Computed values

r²SCAN+rVV10 gives butanal adsorbed on W(110), with half a layer of O in threefold hollows (2×1) (molecular adsorption, coverage 0.88 nm⁻²) a shortest bond from adsorbate C to surface W of 2.24 Å, a shortest bond from adsorbate O to surface W of 2.06 Å, a largest change in C–O bond distance upon adsorption of 0.252 Å, a largest change in C–H bond distance upon adsorption of -0.018 Å and a largest C-C bond length change, adsorbed minus free molecule of 0.014 Å.